{"compound": "wurtzite GaN", "space_group": "P6_3mc, hexagonal", "system": "complex formed by an arsenic dopant on a nitrogen site and a phosphorus dopant on a nitrogen site, C1 geometry, q = +1", "method": "RPBE at r2SCAN's lattice", "average distance between the defect P atom and 4 neighboring Ga atoms [Å]": 2.229}
{"compound": "Nb4N3", "space_group": "I4/mmm, tetragonal", "system": "lanthanum dopant on a niobium site, lowest-energy inequivalent site", "method": "r2SCAN", "remark": "not checked against measurements", "dissolution energy of La with elemental bulk La and Nb as reference states [eV]": 1.76}
{"compound": "monoclinic HfO2", "system": "complex formed by an aluminum dopant on a hafnium site and a tantalum dopant on a hafnium site, charge +1, spin 1/2, about C1 symmetry, nucleus: Ta with 7 O at 1.95 to 2.24 Å, part of the defect, 4.04 Å from the atom with the most spin", "method": "PBEsol on HSE06 geometries", "remark": "transition-metal guests' couplings missed their lab check; a lower, rearranged state exists; the PAW potential made test molecules' isotropic parts too large; the isotropic part lacks core polarization", "isotropic part a_iso of the ¹⁸¹Ta hyperfine tensor [MHz]": -0.76}
{"compound": "oxygen at an interstitial site near the junction of orthorhombic-phase Hf0.5Zr0.5O2(100) and amorphous SiO2", "system": "0.4 Å into the orthorhombic Hf0.5Zr0.5O2 from interface 2, bonded to 1 Hf + 1 Si + 1 Zr at charge +2, bonded to 1 Hf + 1 Si + 1 Zr at charge -2", "method": "HSE06", "remark": "one site in one model; the defect moves or rebonds away from this site; this method missed its lab check", "Fermi level above the amorphous SiO2 VBM at which charge states 0 and -2 have equal formation energy [eV]": 2.87, "separation between the amorphous SiO2 conduction-band edge and the 0/-2 trap level, E_C − E_t [eV]": 4.60}
{"compound": "N on O's site near the interface of SiO2 on the polar faces of 4H-SiC", "system": "0.9 Å into the amorphous SiO2 from interface 1, the Si face, (0001), of 4H-SiC against SiO2, at a site bonded to 2 Si", "method": "HISS", "remark": "one site in one model; its rebonding leaves an atom further out short of a bond; not converged with the cell's size; the same calculation in HSE06 missed its lab check", "effective electron correlation energy, U_eff, of the defect in charge state +1 [eV]": 0.30}
{"compound": "reaction Al(N(CH3)2)Cl2* → AlCl2* + N(CH3)2* on Al/Cu-terminated η2-CuAl(001) (axes b < c < a)", "method": "RPBE//rev-vdW-DF2", "activation energy from the adsorbed reactant [eV]": 1.22, "saddle-point energy with respect to the gaseous reactant [eV]": -0.28}
{"compound": "gaseous IrCp(CNMe)", "system": "name: (cyclopentadienyl)(methyl isocyanide)iridium", "method": "G0W0@ωB97X-D3(BJ)//ωB97X-D3(BJ)", "remark": "not checked against measurements; a ground state's spin is unsure", "binding energy of occupied level 1, counted from the highest, with levels of like energy grouped [eV]": 6.3, "binding energy of occupied level 2, counted from the highest, with levels of like energy grouped [eV]": 6.4, "binding energy of occupied level 3, counted from the highest, with levels of like energy grouped [eV]": 7.1, "binding energy of occupied level 4, counted from the highest, with levels of like energy grouped [eV]": 7.7, "binding energy of occupied level 5, counted from the highest, with levels of like energy grouped [eV]": 7.9, "binding energy of occupied level 6, counted from the highest, with levels of like energy grouped [eV]": 8.3}
{"compound": "otherwise H-covered 4H-SiC(11-20)", "system": "reaction CH3* + H* → CH2* + H2(g) (elimination from an adsorbed fragment; the group's H leaves with the other site's H) at two bonded surface atoms (Si-CH3 and C-H), 1.07 nm² cell", "method": "HSE06-D3(BJ)//r2SCAN+rVV10", "remark": "its k-points omit Γ, so the gap may be too wide; the path's product lies well above the lowest", "calculated final-state band gap E_g of the thin slab (with surface states, without any gas-phase product) [eV]": 2.49, "vacuum-aligned highest occupied eigenvalue of the slab in the final state without any gas-phase product [eV]": -5.83, "slab LUMO energy relative to vacuum after the reaction step (any gaseous product removed) [eV]": -3.34}
{"compound": "near-interface regular La–O bond, a-La2O3 on a-HfO2", "system": "0.9 Å into the amorphous HfO2 from interface 1, total charge 0, reaction: La-O + H2 → La-H + H-O", "method": "r2SCAN", "remark": "one path at one site in one model; the H2 is bound to the site; only H's modes are counted, with one too many at the saddle; not checked against measurements", "ΔZPE of the forward barrier for H [eV]": -0.022, "ZPE(TS) − ZPE(initial state), D isotope [eV]": -0.016, "ΔE_ZPE,rev (H) [eV]": -0.076, "ZPVE correction to the reverse reaction barrier with D [eV]": -0.054, "zero-point energy contribution to ΔE of reaction, with hydrogen [eV]": 0.054, "zero-point energy contribution to ΔE of reaction, with deuterium [eV]": 0.038}
{"compound": "TiB2", "space_group": "P6/mmm, hexagonal", "system": "one C atom captured by the Ti monovacancy", "method": "r2SCAN+rVV10 on rescaled r2SCAN geometries", "remark": "not checked against measurements", "log10 of the vacancy-to-host-atom ratio at which half of the carbon is trapped at 100 °C": -50.7, "log10 of the vacancy-to-host-atom ratio at which half of the carbon is trapped at 400 °C": -28.5, "log10 of the vacancy-to-host-atom ratio at which half of the carbon is trapped at 800 °C": -18.2}
{"compound": "amorphous SiO2 with 4.1 F per nm²", "system": "etch step (*O)2SiF2 + ClF3(g) → (*O)SiF3 + *OClF2 (ClF3 breaking the Si-O back bond; once the site has reacted with 1 HF), at the Si that starts bonded to F at 1.56, F at 1.57, O at 1.60 and O at 1.60 Å, whose 1.60 Å bond breaks, 1.45 nm² cell", "method": "r2SCAN+rVV10", "remark": "one patch of a glass that a learned potential made; one site of one small amorphous model; the surface is metastable, as it has a lower form; charges from the smooth valence density", "total Bader charge of the gas-derived atoms at the transition state [e]": -0.25, "total Bader charge of the gas-derived atoms in the adsorbed product state [e]": -0.44}
{"compound": "Si4O5N2 on Si(001)", "system": "N atom (bonded to 1 H at 1.03 Å and 3 Si at 1.79 to 1.90 Å; bonded to the added H; 0.5 Å into the amorphous Si4O5N2 from the interface) at a regular Si-Si bond with added 2 H (charge +2; 0.6 Å into the Si from the interface) in a stack", "method": "HSE06 ΔSCF", "remark": "atoms' shifts narrowly missed their lab check; one small model of the interface", "ΔBE(N 1s) vs. the interior mean of defect-free amorphous Si4O5N2 [eV]": 2.09}
{"compound": "freestanding (111)-oriented nonpolar Pbcn Hf0.5Zr0.5O2 thin film with a thickness of 5 cation layers", "system": "hkl relative to a 4.9 Å × 5.7 Å × 5.2 Å cell, alternating Hf and Zr cation planes, each surface covered with 4 H2O per 48 Å² cell", "method": "one-shot HSE06 on r2SCAN+rVV10 orbitals and geometries", "remark": "the same calculation in r2SCAN+rVV10 missed its lab check; the bare film is only metastable", "adsorption energy per H2O relative to the bare film (negative if favorable) [eV]": -1.148}
{"compound": "V_Si near the Al2O3/Si(001) interface", "system": "in Si, d = 8.6 Å from interface 1 (top Si(001) face/Al2O3), site CN = 4 (Si)", "method": "HSE06", "remark": "one site in one model; a nearby site is lower; a lower state of another sort isn't counted; this method missed its lab check", "effective electron correlation energy, U_eff, of the defect in charge state +1 [eV]": 0.48}
{"compound": "baddeleyite (ZrO2)", "system": "complex formed by a lanthanum dopant on a zirconium site and a tantalum dopant on a zirconium site, charge -1, spin 1/2, about C1 symmetry, nucleus: La with 7 O at 2.27 to 2.46 Å, part of the defect, 3.38 Å from the atom with the most spin", "method": "r2SCAN on HSE06 geometries", "remark": "hardly checked against measurements for such a metal; the isotropic part lacks core polarization", "¹³⁹La isotropic hyperfine coupling constant [MHz]": -1.17, "¹³⁹La dipolar hyperfine term A_dip (A∥ = A_iso + 2A_dip) [MHz]": 0.57}
{"compound": "transition state of neutral hydrolysis of the Sc-O bond in ScCl2(H2O)-OSc(OH)2(H2O) (Sc2O3 cluster) in aqueous solution", "system": "3 further explicit waters, in pure water, hydrolysis; at this point: Sc-O breaks", "method": "B3LYP-D4/C-PCM", "Sc–O distance to the leaving group [Å]": 3.125, "imaginary frequency (absolute value) [cm-1]": 77}
{"compound": "RuAl", "space_group": "Pm-3m, cubic", "system": "Pd randomly substituted for Ru, Ru-site fraction 6%, overall site fraction 2.8/100", "method": "PBEsol", "ρ [g cm⁻³]": 8.05, "(V − V_perfect)/V_perfect at equal number of lattice sites (uncertainty ≥ 0.5 pp) [%]": 0.3}
{"compound": "a 6-atom Pd cluster on monolayer MoTe2", "system": "lowest form found, unreacted with the surface", "method": "rev-vdW-DF2", "remark": "the same calculation in r2SCAN+rVV10 missed its lab check", "E_b = [n E_adatom/slab − E_cluster/slab − (n − 1) E_slab]/n [eV]": 0.25, "energy required to detach a single atom from the cluster onto the bare surface as an isolated adatom [eV]": 0.41, "excess energy per atom relative to the bulk metal [eV]": 1.25, "cluster binding energy per atom with respect to atoms in vacuum (> 0 if bound) [eV]": 2.77}
{"compound": "TiO2", "space_group": "I4_1/amd, tetragonal", "system": "anatase structure, shear on the (011) plane along [100], all other stress components relaxed", "method": "PBEsol", "true shear stress τ at γ = 1.4% [GPa]": 0.83, "true shear stress τ at γ = 3.5% [GPa]": 2.04, "true shear stress τ at γ = 7% [GPa]": 4.08, "true shear stress τ at γ = 10.5% [GPa]": 6.09, "true shear stress τ at γ = 12.2% [GPa]": 6.96, "true shear stress τ at γ = 13.1% [GPa]": 7.30}
{"compound": "rocksalt MgO", "system": "complex formed by a gallium dopant on a magnesium site and a lithium dopant on a magnesium site, charge state 0", "method": "r2SCAN", "remark": "such values missed their lab check", "initial-state contribution to the O 1s XPS binding-energy shift from the pristine crystal, averaged over 2 atoms 1.5 Å from the defect centre [eV]": 0.30, "initial-state ΔE_B(O 1s) w.r.t. perfect crystal (avg. of 2 atoms at r = 2.6 Å from defect center, lower-valued of 2 site types at this r) [eV]": -0.43, "initial-state ΔE_B(O 1s) w.r.t. perfect crystal (avg. of 2 atoms at r = 2.6 Å from defect center, higher-valued of 2 site types at this r) [eV]": 0.60, "initial-state ΔE_B(O 1s) w.r.t. perfect crystal (avg. of 2 atoms at r = 3.3 Å from defect center, lower-valued of 2 site types at this r) [eV]": -0.42, "initial-state ΔE_B(O 1s) w.r.t. perfect crystal (avg. of 2 atoms at r = 3.3 Å from defect center, higher-valued of 2 site types at this r) [eV]": 0.54}
{"compound": "pristine Mo(110)", "system": "surface Mo atom (bonded to 10 Mo, and to Cl of the adsorbate; 0.1 Å above the adsorbate-free surface's top heavy atom; one of 2 alike) beside intact adsorbed SiMeCl3, adsorbate coverage of 0.89 per nm²", "method": "r2SCAN on r2SCAN+rVV10 geometries", "remark": "at best metastable, as a reacted form is lower", "ground-state partial charge on Mo from Bader analysis [e]": 0.05, "QTAIM charge of Mo in the presence of the core hole, including the hole's charge [e]": -0.38}
{"compound": "bare Pt(111)", "system": "reaction AlMe2(OiPr) → AlMe(OiPr)* + Me* (dissociative adsorption), 1.07 nm² cell", "method": "RPBE//r2SCAN+rVV10", "remark": "r2SCAN+rVV10 missed its lab check on barriers; a higher saddle may lie on the way; a lower path may exist; its electronic state is in doubt; the saddle covers only a later part of the step", "transition-state energy relative to an intermediate [eV]": 0.00, "apparent barrier referenced to separated reactants [eV]": -0.66}
{"compound": "reaction Ru(CH3)Cp(CO)2* → RuCp(CO)2* + CH3* on Ru(0001) precovered with 7.5 NH per nm²", "system": "cell cross-section 1.59 nm^2", "method": "harmonic transition-state theory on RPBE//rev-vdW-DF2", "remark": "the layer has a lower arrangement that the search missed; may be too fast, as any rise to the separated fragments isn't counted", "log10 of the reactive sticking probability at 300 °C, assuming no blocking by the layer": -21.2}
{"compound": "dissociation C2H2* → CHC* + H* on the mixed Ru/Si-terminated RuSi(110) surface (CsCl structure) precovered with 9.3 SiCl per nm²", "system": "cell cross-section 0.97 nm^2", "method": "rev-vdW-DF2", "remark": "this method missed its lab check on clean surfaces' barriers; the layer has a lower arrangement that the search missed; the surface itself rearranges; the layer rearranges into a lower form than its reference; the top lies below the separated reactants or products", "difference in gas-referenced transition-state energy between the covered and clean surfaces (covered − clean) [eV]": 1.00}